Simulation summary

Task: estimate the optB86b-vdW result for Y2SnTe7 (I4/mmm).
Answer: theoretical density 6.44 g/cm3, decomposition energy (negative if stable) 80 meV per atom and total DOS at the Fermi energy 0.28 per eV per atom

Task: estimate the r2SCAN+U result for Be3FeO4 (#215).
Answer: theoretical density 3.71 g/cm3 and decomposition energy (negative if stable) 209 meV per atom

Q: What does r2SCANh give for NdTaO4 (#36)?
A: The theoretical density is 8.09 g/cm3 and the decomposition energy (negative if stable) is 43 meV per atom.

Q: What does r2SCAN give for Cd2ZnI6 (#14)?
A: The theoretical density is 5.01 g/cm3, the decomposition energy (negative if stable) is 3 meV per atom and the energy of cohesion is 1.96 eV per atom.

Q: What does r2SCAN give for delafossite LaCuO2?
A: The theoretical density is 5.38 g/cm3, the decomposition energy (negative if stable) is 19 meV per atom and the energy of cohesion is 5.87 eV per atom.

Task: estimate the r2SCAN result for BaPbMg3F10 (C2/m).
Answer: theoretical density 5.23 g/cm3, decomposition energy (negative if stable) 10 meV per atom and energy of cohesion 4.90 eV per atom

Task: estimate the r2SCAN result for BeSnN2 (Pna21).
Answer: theoretical density 5.91 g/cm3, decomposition energy (negative if stable) 57 meV per atom and energy of cohesion 4.62 eV per atom

Q: What does r2SCAN+U give for CuNb2O6 (#16)?
A: The theoretical density is 5.35 g/cm3 and the decomposition energy (negative if stable) is 13 meV per atom.
As measured, CuNb2O6 (phase not stated) has a density of 5.6 g/cm³.

Q: What does r2SCAN+rVV10 give for CuAu-ordered GaSb0.5As0.5?
A: The theoretical density is 5.49 g/cm3, the decomposition energy (negative if stable) is 35 meV per atom and the energy of cohesion is 3.27 eV per atom.

Q: What does r2SCAN give for AgInS2 (#166)?
A: The theoretical density is 5.97 g/cm3, the decomposition energy (negative if stable) is 44 meV per atom and the energy of cohesion is 3.33 eV per atom.
In the lab, AgInS2 (chalcopyrite, I-42d) shows a density of 5 g/cm³ (low-temperature form).

Task: estimate the r2SCAN result for ScZr4C3ON (#160).
Answer: theoretical density 6.28 g/cm3, energy of cohesion 7.38 eV per atom and total DOS at the Fermi energy 0.274 per eV per atom

Q: What does PBEsol give for LiAl2C2 (#164)?
A: The theoretical density is 2.60 g/cm3, the decomposition energy (negative if stable) is 256 meV per atom and the total DOS at the Fermi energy is 0.52 per eV per atom.

Q: What does r2SCAN give for Co7NiSi16 (#225)?
A: The theoretical density is 5.08 g/cm3, the decomposition energy (negative if stable) is -1 meV per atom, the energy of cohesion is 5.10 eV per atom and the total DOS at the Fermi energy is 0.31 per eV per atom.

Q: What does r2SCAN+rVV10 give for In2Se3 (#5)?
A: The theoretical density is 5.96 g/cm3, the decomposition energy (negative if stable) is -21 meV per atom and the energy of cohesion is 3.35 eV per atom.
In experiments on In2Se3 (phase not stated), the cohesive energy is 3.05 eV per atom (heats of formation). In experiments on In2Se3 (α), the density is 5.77 g/cm³ (X-ray density).

Q: What does r2SCAN+rVV10 give for BaMgBi2 (#139)?
A: The theoretical density is 7.08 g/cm3, the decomposition energy (negative if stable) is -16 meV per atom, the energy of cohesion is 3.09 eV per atom and the total DOS at the Fermi energy is 0.19 per eV per atom.

Task: estimate the r2SCAN+rVV10 result for ordered Mg0.75Cd0.25Po (#164).
Answer: theoretical density 7.32 g/cm3, decomposition energy (negative if stable) 47 meV per atom and energy of cohesion 2.65 eV per atom